Computed values

Mn3Os13 [Amm2] (double counting: fixed, bands: pbesol, kelvin: 600) was studied in PBEsol+DMFT at 600 K with a fixed double counting, paramagnetic, with an assumed rate for phonons, where its electrical resistivity ρ of the paramagnetic phase at 600 K from DMFT equals 20 micro-ohm cm and its paramagnetic DMFT Seebeck coefficient at 600 K equals -6.1 μV/K.
Y2FeCo2 [#71] was studied in r2SCAN+DMFT at 600 K with a fixed double counting, paramagnetic, with an assumed rate for phonons, where its electrical resistivity ρ of the paramagnetic phase at 600 K from DMFT equals 117 micro-ohm cm and its paramagnetic DMFT Seebeck coefficient at 600 K equals 4 μV/K.
Within r2SCAN+DMFT at 600 K with J = 0.2 eV and a fixed double counting, paramagnetic, with an assumed rate for phonons, Fe5Ni7 [#123] (j: 0.2, double counting: fixed, bands: r2scan, kelvin: 600) (remark: with mostly assumed scattering) is found to have an electrical resistivity ρ of the paramagnetic phase at 600 K from DMFT of 32 micro-ohm cm.
Within r2SCAN+DMFT at 600 K with J = 1.2 eV, paramagnetic, with an assumed rate for phonons, CaFeO3 [Pnma] (j: 1.2, double counting: following, bands: r2scan, kelvin: 600) is found to have an electrical resistivity ρ of the paramagnetic phase at 600 K from DMFT of 539 micro-ohm cm.
Within PBEsol+DMFT at 600 K with a fixed double counting, paramagnetic, with an assumed rate for phonons, L12 FeNi3 [Pm-3m] (double counting: fixed, bands: pbesol, kelvin: 600) is found to have an electrical resistivity ρ of the paramagnetic phase at 600 K from DMFT of 94 micro-ohm cm.
Within r2SCAN+DMFT at 600 K with J = 1.15 eV and a fixed double counting, paramagnetic, with an assumed rate for phonons, Fe3GaSi2 [#191] (j: 1.15, double counting: fixed, bands: r2scan, kelvin: 600) is found to have an electrical resistivity ρ of the paramagnetic phase at 600 K from DMFT of 126 micro-ohm cm.
Within r2SCAN+DMFT at 600 K with a fixed double counting, paramagnetic, with an assumed rate for phonons, TiMnGa2 [#123] is found to have an electrical resistivity ρ of the paramagnetic phase at 600 K from DMFT of 130 micro-ohm cm.
Within r2SCAN+DMFT at 600 K with J = 1 eV and a fixed double counting, paramagnetic, with an assumed rate for phonons, W2MoMn3B4 [#38] (j: 1.0, double counting: fixed, bands: r2scan, kelvin: 600) is found to have an electrical resistivity ρ of the paramagnetic phase at 600 K from DMFT of 144 micro-ohm cm and a paramagnetic DMFT Seebeck coefficient at 600 K of 7 μV/K.
Fe2Co3Al [#164] (j: 0.6, double counting: fixed, bands: r2scan, kelvin: 600) was studied in r2SCAN+DMFT at 600 K with J = 0.6 eV and a fixed double counting, paramagnetic, with an assumed rate for phonons, where its electrical resistivity ρ of the paramagnetic phase at 600 K from DMFT equals 124 micro-ohm cm and its paramagnetic DMFT Seebeck coefficient at 600 K equals -13 μV/K.
Mn3Co4Ga [I4/mmm] (j: 0.2, double counting: fixed, bands: r2scan, kelvin: 600) was studied in r2SCAN+DMFT at 600 K with J = 0.2 eV and a fixed double counting, paramagnetic, with an assumed rate for phonons (remark: with mostly assumed scattering), where its electrical resistivity ρ of the paramagnetic phase at 600 K from DMFT equals 55 micro-ohm cm.
ScMn6Ge6 [#191] (j: 0.55, double counting: fixed, bands: r2scan, kelvin: 600) was studied in r2SCAN+DMFT at 600 K with J = 0.55 eV and a fixed double counting, paramagnetic, with an assumed rate for phonons, where its electrical resistivity ρ of the paramagnetic phase at 600 K from DMFT equals 107 micro-ohm cm.
Within r2SCAN+DMFT at 600 K with a fixed double counting, paramagnetic, with an assumed rate for phonons, MnRuSn [#12] is found to have an electrical resistivity ρ of the paramagnetic phase at 600 K from DMFT of 170 micro-ohm cm and a paramagnetic DMFT Seebeck coefficient at 600 K of -5 μV/K.
Within r2SCAN+DMFT at 600 K with J = 0.5 eV and a fixed double counting, paramagnetic, with an assumed rate for phonons, MnCo2Ga3 [#123] (j: 0.5, double counting: fixed, bands: r2scan, kelvin: 600) is found to have an electrical resistivity ρ of the paramagnetic phase at 600 K from DMFT of 112 micro-ohm cm and a paramagnetic DMFT Seebeck coefficient at 600 K of -3 μV/K.
Within r2SCAN+DMFT at 600 K with a fixed double counting, paramagnetic, with an assumed rate for phonons, CuNi2O4 [#227] (double counting: fixed, bands: r2scan, kelvin: 600) is found to have an electrical resistivity ρ of the paramagnetic phase at 600 K from DMFT of 169 micro-ohm cm.
AcMnO3 [#221] (double counting: following, bands: pbesol, kelvin: 600) was studied in PBEsol+DMFT at 600 K, paramagnetic, with an assumed rate for phonons, where its electrical resistivity ρ of the paramagnetic phase at 600 K from DMFT equals 568 micro-ohm cm and its paramagnetic DMFT Seebeck coefficient at 600 K equals -1 μV/K.
Co6Si2B [P-62m] (j: 1.3, double counting: fixed, bands: r2scan, kelvin: 600) was studied in r2SCAN+DMFT at 600 K with J = 1.3 eV and a fixed double counting, paramagnetic, with an assumed rate for phonons, where its electrical resistivity ρ of the paramagnetic phase at 600 K from DMFT equals 81 micro-ohm cm.
Within r2SCAN+DMFT at 600 K with U = 0.5 eV, J = 0.1 eV and a fixed double counting, paramagnetic, with an assumed rate for phonons, Fe2Be [#140] (u: 0.5, j: 0.1, double counting: fixed, bands: r2scan, kelvin: 600) (remark: with mostly assumed scattering) is found to have an electrical resistivity ρ of the paramagnetic phase at 600 K from DMFT of 45 micro-ohm cm and a paramagnetic DMFT Seebeck coefficient at 600 K of 24.5 μV/K.
Within r2SCAN+DMFT at 600 K with a fixed double counting, paramagnetic, with an assumed rate for phonons, α-manganese monoarsenide is found to have an electrical resistivity ρ of the paramagnetic phase at 600 K from DMFT of 181 micro-ohm cm and a paramagnetic DMFT Seebeck coefficient at 600 K of -6 μV/K.
Fe3Ni5 [Cmmm] (j: 0.3, double counting: fixed, bands: r2scan, kelvin: 600) was studied in r2SCAN+DMFT at 600 K with J = 0.3 eV and a fixed double counting, paramagnetic, with an assumed rate for phonons (remark: with mostly assumed scattering), where its electrical resistivity ρ of the paramagnetic phase at 600 K from DMFT equals 38 micro-ohm cm.
MnFeAl [#194] (double counting: fixed, bands: r2scan, kelvin: 600) was studied in r2SCAN+DMFT at 600 K with a fixed double counting, paramagnetic, with an assumed rate for phonons, where its electrical resistivity ρ of the paramagnetic phase at 600 K from DMFT equals 143 micro-ohm cm and its paramagnetic DMFT Seebeck coefficient at 600 K equals -10 μV/K.
MnCo2Ga4 [#123] (j: 1.1, double counting: fixed, bands: r2scan, kelvin: 600) was studied in r2SCAN+DMFT at 600 K with J = 1.1 eV and a fixed double counting, paramagnetic, with an assumed rate for phonons, where its electrical resistivity ρ of the paramagnetic phase at 600 K from DMFT equals 117 micro-ohm cm and its paramagnetic DMFT Seebeck coefficient at 600 K equals 10.5 μV/K.
Within r2SCAN+DMFT at 600 K with a fixed double counting, paramagnetic, with an assumed rate for phonons, Ti5VFe4 [#166] (double counting: fixed, bands: r2scan, kelvin: 600) (remark: with mostly assumed scattering) is found to have an electrical resistivity ρ of the paramagnetic phase at 600 K from DMFT of 92 micro-ohm cm and a paramagnetic DMFT Seebeck coefficient at 600 K of 36 μV/K.
Mn3CoSi4 [#146] (j: 1.1, double counting: fixed, bands: r2scan, kelvin: 600) was studied in r2SCAN+DMFT at 600 K with J = 1.1 eV and a fixed double counting, paramagnetic, with an assumed rate for phonons, where its electrical resistivity ρ of the paramagnetic phase at 600 K from DMFT equals 248 micro-ohm cm.
Within PBEsol+DMFT at 600 K with a fixed double counting, paramagnetic, with an assumed rate for phonons, CoOs [#51] (double counting: fixed, bands: pbesol, kelvin: 600) (remark: with mostly assumed scattering) is found to have an electrical resistivity ρ of the paramagnetic phase at 600 K from DMFT of 28 micro-ohm cm and a paramagnetic DMFT Seebeck coefficient at 600 K of -2 μV/K.
Within r2SCAN+DMFT at 600 K with a fixed double counting, paramagnetic, with an assumed rate for phonons, MnCoGa [#107] is found to have an electrical resistivity ρ of the paramagnetic phase at 600 K from DMFT of 164 micro-ohm cm and a paramagnetic DMFT Seebeck coefficient at 600 K of -16 μV/K.
Within r2SCAN+DMFT at 600 K with J = 1.6 eV and a fixed double counting, paramagnetic, with an assumed rate for phonons, YTi2Fe9 [R-3m] (j: 1.6, double counting: fixed, bands: r2scan, kelvin: 600) is found to have an electrical resistivity ρ of the paramagnetic phase at 600 K from DMFT of 147 micro-ohm cm and a paramagnetic DMFT Seebeck coefficient at 600 K of -2 μV/K.
Fe2Ga [#62] was studied in r2SCAN+DMFT at 600 K with a fixed double counting, paramagnetic, with an assumed rate for phonons, where its electrical resistivity ρ of the paramagnetic phase at 600 K from DMFT equals 125 micro-ohm cm and its paramagnetic DMFT Seebeck coefficient at 600 K equals -3 μV/K.
Within PBEsol+DMFT at 600 K, paramagnetic, with an assumed rate for phonons, RbLa2Mn2O7 [I4/mmm] (double counting: following, bands: pbesol, kelvin: 600) is found to have an electrical resistivity ρ of the paramagnetic phase at 600 K from DMFT of 3611 micro-ohm cm and a paramagnetic DMFT Seebeck coefficient at 600 K of -10.5 μV/K.
full-Heusler Co2MnGe (j: 0.2, double counting: fixed, bands: r2scan, kelvin: 600) was studied in r2SCAN+DMFT at 600 K with J = 0.2 eV and a fixed double counting, paramagnetic, with an assumed rate for phonons, where its electrical resistivity ρ of the paramagnetic phase at 600 K from DMFT equals 75 micro-ohm cm.
Nd2Fe12P7 [P-6] (j: 1.3, double counting: fixed, bands: r2scan, kelvin: 600) was studied in r2SCAN+DMFT at 600 K with J = 1.3 eV and a fixed double counting, paramagnetic, with an assumed rate for phonons, where its electrical resistivity ρ of the paramagnetic phase at 600 K from DMFT equals 207 micro-ohm cm and its paramagnetic DMFT Seebeck coefficient at 600 K equals 8 μV/K.
MnOsGe [#12] was studied in r2SCAN+DMFT at 600 K with a fixed double counting, paramagnetic, with an assumed rate for phonons, where its electrical resistivity ρ of the paramagnetic phase at 600 K from DMFT equals 130 micro-ohm cm and its paramagnetic DMFT Seebeck coefficient at 600 K equals 1 μV/K.
Within r2SCAN+DMFT at 600 K with a fixed double counting, paramagnetic, with an assumed rate for phonons, Heusler Ni2MnSb [#225] is found to have an electrical resistivity ρ of the paramagnetic phase at 600 K from DMFT of 117 micro-ohm cm and a paramagnetic DMFT Seebeck coefficient at 600 K of 24 μV/K.